Calculated properties

InAlO3 [R3m] ((11-20) plane strained biaxially by -1.2%) was studied in LAK, where its energy relative to the unstrained cell equals 3.752 meV/atom and its mean in-plane stress, positive in tension equals -4.013 GPa.
zinc-blende ZnSe (+1.8% shear, axes [110] and [001]) was studied in r2SCAN meta-GGA, where its energy relative to the unstrained cell equals 0.942 meV/atom and its shear stress equals 0.738 GPa.
ordered In0.5Al0.5P [P-4m2] ((110) plane strained biaxially by +0.5%) was studied in DFT-LDA, where its energy relative to the unstrained cell equals 0.327 meV/atom and its mean in-plane stress, positive in tension equals 0.547 GPa.
body-centered cubic elemental sodium ((111) plane strained biaxially by -0.75%) was studied in MACE-MPA-0 (machine-learned potential), where its energy relative to the unstrained cell equals 0.221 meV/atom and its mean in-plane stress, positive in tension equals -0.129 GPa.